DFT results

Calculations on gaseous TeI2 (name: tellurium diiodide) with ωB97M-V//ωB97X-D3(BJ) (remark: not checked against measurements; probably a little low, as the bonds to iodine come out too short) yield an E(neutral) − E(anion) with both at the neutral equilibrium geometry of 1.29 eV and an anion VDE of 3.52 eV.
With CCSD(T)//ωB97X-D3(BJ), we obtain for gaseous ScCl2 (name: scandium dichloride) (remark: not checked against measurements; spin-contaminated; not a one-electron transition, so may not be a spectrum's first strong band) an E(neutral) − E(anion) with both at the neutral equilibrium geometry of 1.76 eV and an anion VDE of 1.75 eV.
Calculations on gaseous CrO2Me2 (name: dimethyldioxochromium) with B2GP-PLYP-D3(BJ)//ωB97X-D3(BJ) (remark: not checked against measurements) yield an E(neutral) − E(anion) with both at the neutral equilibrium geometry of 1.16 eV.
With CCSD(T)//ωB97X-D3(BJ), we obtain for gaseous MoClI (name: chloroiodomolybdenum) (remark: not checked against measurements; probably a little low, as the bonds to iodine come out too short) an E(neutral) − E(anion) with both at the neutral equilibrium geometry of 1.97 eV and an anion VDE of 2.83 eV.
With ωB97M-V//ωB97X-D3(BJ), we obtain for gaseous Nb(NtBu)Cl (name: (tert-butylimido)chloroniobium) (remark: not checked against measurements; spin-contaminated) an E(neutral) − E(anion) with both at the neutral equilibrium geometry of 1.07 eV.
Calculations on gaseous GeMe2I (name: iododimethylgermanium) with B2GP-PLYP-D3(BJ)//ωB97X-D3(BJ) (remark: not checked against measurements; probably a little low, as the bonds to iodine come out too short) yield an E(neutral) − E(anion) with both at the neutral equilibrium geometry of 1.31 eV and an anion VDE of 2.71 eV.
Calculations on gaseous MgO (name: magnesium monoxide) with ωB97M-V//ωB97X-D3(BJ) (remark: not checked against measurements; spin-contaminated; not a one-electron transition, so may not be a spectrum's first strong band) yield an E(neutral) − E(anion) with both at the neutral equilibrium geometry of 1.63 eV.
With ωB97M-V//ωB97X-D3(BJ), we obtain for gaseous SnF2I (name: difluoroiodotin) (remark: not checked against measurements; probably a little low, as the bonds to iodine come out too short) an E(neutral) − E(anion) with both at the neutral equilibrium geometry of 3.33 eV and an anion VDE of 4.25 eV.
Calculations on gaseous Fe(CO)4 (name: tetracarbonyliron) with B2GP-PLYP-D3(BJ)//ωB97X-D3(BJ) (remark: not checked against measurements; the double hybrid and the other functionals disagree; a ground state's spin is unsure; spin-contaminated) yield an E(neutral) − E(anion) with both at the neutral equilibrium geometry of 0.61 eV.
With ωB97M-V//ωB97X-D3(BJ), we obtain for gaseous RhS2 (name: rhodium disulfide) (remark: not checked against measurements; a ground state's spin is unsure; a species has a lower, rearranged form) an E(neutral) − E(anion) with both at the neutral equilibrium geometry of 2.73 eV.
Calculations on gaseous InCl2I (name: dichloroiodoindium) with PBE0-D3(BJ)//ωB97X-D3(BJ) (remark: not checked against measurements; probably a little low, as the bonds to iodine come out too short) yield an E(neutral) − E(anion) with both at the neutral equilibrium geometry of 1.23 eV and an anion VDE of 3.29 eV.
Calculations on gaseous RuI (name: ruthenium monoiodide) with B2GP-PLYP-D3(BJ)//ωB97X-D3(BJ) (remark: not checked against measurements; probably a little low, as the bonds to iodine come out too short) yield an E(neutral) − E(anion) with both at the neutral equilibrium geometry of 1.41 eV.
Calculations on gaseous Rh(PF3) (name: (trifluorophosphine)rhodium) with ωB97M-V//ωB97X-D3(BJ) (remark: not checked against measurements; unsure, as CCSD(T) disagrees) yield an E(neutral) − E(anion) with both at the neutral equilibrium geometry of 0.82 eV, an adiabatic electron affinity E_ea of 1.11 eV and an anion VDE of 1.45 eV.
With CCSD(T)//ωB97X-D3(BJ), we obtain for gaseous SiH2 (name: silylene) (remark: not checked against measurements) an E(neutral) − E(anion) with both at the neutral equilibrium geometry of 1.03 eV and an anion VDE of 1.05 eV.
Calculations on gaseous IrI(CO)2 (name: dicarbonyliodoiridium) with ωB97M-V//ωB97X-D3(BJ) (remark: not checked against measurements; probably a little low, as the bonds to iodine come out too short) yield an E(neutral) − E(anion) with both at the neutral equilibrium geometry of 1.81 eV and an anion VDE of 2.66 eV.
With r²SCAN-D4//ωB97X-D3(BJ), we obtain for gaseous AlF2Br (name: bromodifluoroaluminium) (remark: not checked against measurements) an E(neutral) − E(anion) with both at the neutral equilibrium geometry of 0.28 eV, an adiabatic electron affinity E_ea of 1.30 eV and an anion VDE of 2.49 eV.
With r²SCAN-D4//ωB97X-D3(BJ), we obtain for gaseous TiI (name: titanium monoiodide) (remark: not checked against measurements; probably a little low, as the bonds to iodine come out too short) an E(neutral) − E(anion) with both at the neutral equilibrium geometry of 0.94 eV and an anion VDE of 1.06 eV.
Calculations on gaseous RuH (name: ruthenium monohydride) with CCSD(T)//ωB97X-D3(BJ) (remark: not checked against measurements) yield an E(neutral) − E(anion) with both at the neutral equilibrium geometry of 0.73 eV, an adiabatic electron affinity E_ea of 0.74 eV and an anion VDE of 0.73 eV.
With PBE0-D3(BJ)//ωB97X-D3(BJ), we obtain for gaseous CCl2BrI (name: bromodichloroiodomethane) (remark: not checked against measurements) an E(neutral) − E(anion) with both at the neutral equilibrium geometry of 0.91 eV, an adiabatic electron affinity E_ea of 1.89 eV and an anion VDE of 2.79 eV.
Calculations on gaseous W(PF3)2 (name: bis(trifluorophosphine)tungsten) with ωB97M-V//ωB97X-D3(BJ) (remark: not checked against measurements; spin-contaminated) yield an E(neutral) − E(anion) with both at the neutral equilibrium geometry of 1.80 eV.
Calculations on gaseous GaI (name: gallium monoiodide) with B2GP-PLYP-D3(BJ)//ωB97X-D3(BJ) (remark: not checked against measurements; probably a little low, as the bonds to iodine come out too short) yield an E(neutral) − E(anion) with both at the neutral equilibrium geometry of 0.28 eV and an anion VDE of 0.51 eV.
With r²SCAN-D4//ωB97X-D3(BJ), we obtain for gaseous GeBrI3 (name: bromotriiodogermane) (remark: not checked against measurements; probably a little low, as the bonds to iodine come out too short) an E(neutral) − E(anion) with both at the neutral equilibrium geometry of 1.83 eV and an anion VDE of 3.10 eV.
With ωB97M-V//ωB97X-D3(BJ), we obtain for gaseous CoOBr (name: bromooxocobalt) (remark: not checked against measurements) an E(neutral) − E(anion) with both at the neutral equilibrium geometry of 2.93 eV, an adiabatic electron affinity E_ea of 2.98 eV and an anion VDE of 3.06 eV.
Calculations on gaseous IF6 (name: iodine hexafluoride) with ωB97M-V//ωB97X-D3(BJ) (remark: not checked against measurements) yield an E(neutral) − E(anion) with both at the neutral equilibrium geometry of 4.10 eV, an adiabatic electron affinity E_ea of 5.18 eV and an anion VDE of 5.97 eV.